| Crystal | Case | Method | Remark | Result |
|---|---|---|---|---|
| an isolated pair of neutral Sb and Cs atoms | lowest electronic state found, spin-unrestricted | scalar-relativistic r2SCAN | - | number of spin-up minus spin-down electrons with the atoms 1.8 Å apart 0.00; number of spin-up minus spin-down electrons with the atoms 2 Å apart 0.00; number of spin-up minus spin-down electrons with the atoms 2.2 Å apart 0.00; number of spin-up minus spin-down electrons with the atoms 2.4 Å apart 0.00; number of spin-up minus spin-down electrons with the atoms 2.6 Å apart 2; number of spin-up minus spin-down electrons with the atoms 2.8 Å apart 2 |
| V + V system (two neutral atoms in free space) | lowest electronic state found, unrestricted calculation | scalar-relativistic r2SCAN | - | number of spin-up minus spin-down electrons with the atoms 0.6 Å apart 0.00; number of spin-up minus spin-down electrons with the atoms 0.7 Å apart 2; number of spin-up minus spin-down electrons with the atoms 0.8 Å apart 0.00; number of spin-up minus spin-down electrons with the atoms 0.9 Å apart 0.00; number of spin-up minus spin-down electrons with the atoms 1 Å apart 0.00; number of spin-up minus spin-down electrons with the atoms 1.1 Å apart 0.00 |
| isolated Ne⁰–Rh⁰ atom pair | lowest electronic state found, unrestricted calculation | scalar-relativistic Hartree-Fock | unlike r2SCAN's | number of spin-up minus spin-down electrons with the atoms 0.2 Å apart 5; number of spin-up minus spin-down electrons with the atoms 0.6 Å apart 3; number of spin-up minus spin-down electrons with the atoms 1.8 Å apart 3 |
| an isolated pair of neutral I and Bi atoms | lowest electronic state found, spin-unrestricted | scalar-relativistic r2SCAN | spin-contaminated, so the true ground state's may differ | number of spin-up minus spin-down electrons with the atoms 0.6 Å apart 0.00 |